Calculated properties

| Formula | Case | Method | Remark | Result |
|---|---|---|---|---|
| surface reaction CH2CO(ads) + O(ads) → CHCO(ads) + OH(ads) on Rh(111) | - | rev-vdW-DF2 | a lower path, on which other bonds change too, may exist | dTS(C-H), breaking bond 1.44 Å; d(H–O) at the transition state for the incipient bond 1.32 Å; rigid-slab imaginary frequency at the first-order saddle point, given as a positive number 1590 1/cm; net QTAIM charge on the adsorbate in the transition state -0.92 e; ΔZPE‡ (forward) -0.17 eV |
| the reaction CH3NC(CH3)(O)NCH3* → CH3NC(CH3)(O)NCH2* + H* on Co(0001) | - | rev-vdW-DF2 | - | dTS(C-H), breaking bond 1.44 Å; rigid-slab imaginary frequency at the first-order saddle point, given as a positive number 846 1/cm; net QTAIM charge on the adsorbate in the transition state -1.44 e; ΔZPE‡ (forward) -0.16 eV |
| the reaction HCOOH* → COOH* + H* on Ru(0001) precovered with 11.8 O per nm² | 1.02 nm² cell | rev-vdW-DF2 | - | dTS(C-H), breaking bond 1.24 Å; rigid-slab imaginary frequency at the first-order saddle point, given as a positive number 193 1/cm; net QTAIM charge on the adsorbate in the transition state -0.04 e; ΔZPE‡ (forward) -0.09 eV |
| the reaction Ir(C2H4)2(acac)* → Ir(CH3C(O)CC(CH3)O)(C2H4)2* + H* on Ir(211) | acac: acetylacetonate | rev-vdW-DF2 | it probably has a faster way to split | dTS(C-H), breaking bond 1.52 Å; rigid-slab imaginary frequency at the first-order saddle point, given as a positive number 838 1/cm; net QTAIM charge on the adsorbate in the transition state 0.13 e; ΔZPE‡ (forward) -0.11 eV |
| surface reaction CH3CH(CH3)O_ads → CH3C(CH3)O_ads + H_ads on single-crystal Mo(110) | - | rev-vdW-DF2 | - | dTS(C-H), breaking bond 1.57 Å; rigid-slab imaginary frequency at the first-order saddle point, given as a positive number 968 1/cm; net QTAIM charge on the adsorbate in the transition state -0.81 e; ΔZPE‡ (forward) -0.20 eV |
| H atom transfer from adsorbed CHCHCHCHCH to the Si-terminated TaSi2(10-12) surface, leaving CHCHCHCCH* | - | rev-vdW-DF2 | the surface itself rearranges | dTS(C-H), breaking bond 1.62 Å; rigid-slab imaginary frequency at the first-order saddle point, given as a positive number 809 1/cm; net QTAIM charge on the adsorbate in the transition state -2.42 e; ΔZPE‡ (forward) -0.17 eV |
| the reaction CH3C(CH)OH* → CH3C(C)OH* + H* on Cu(111) | - | rev-vdW-DF2 | - | dTS(C-H), breaking bond 1.77 Å; rigid-slab imaginary frequency at the first-order saddle point, given as a positive number 844 1/cm; net QTAIM charge on the adsorbate in the transition state -0.42 e; ΔZPE‡ (forward) -0.14 eV |
| the reaction Ni(Cp)* → Ni(cyclo[CCHCHCHCH])* + H* on Al/Ni-terminated NiAl(110) | - | rev-vdW-DF2 | - | dTS(C-H), breaking bond 1.77 Å; rigid-slab imaginary frequency at the first-order saddle point, given as a positive number 574 1/cm; net QTAIM charge on the adsorbate in the transition state -1.23 e; ΔZPE‡ (forward) -0.18 eV |
| H atom transfer from adsorbed (CH3)3CN to the Si-terminated Mo5Si3(110) surface, leaving CH3C(CH2)(CH3)N* | - | rev-vdW-DF2 | the barrier may be too low, as DFT didn't follow the whole path | dTS(C-H), breaking bond 2.17 Å; rigid-slab imaginary frequency at the first-order saddle point, given as a positive number 129 1/cm; net QTAIM charge on the adsorbate in the transition state -1.89 e; ΔZPE‡ (forward) -0.13 eV |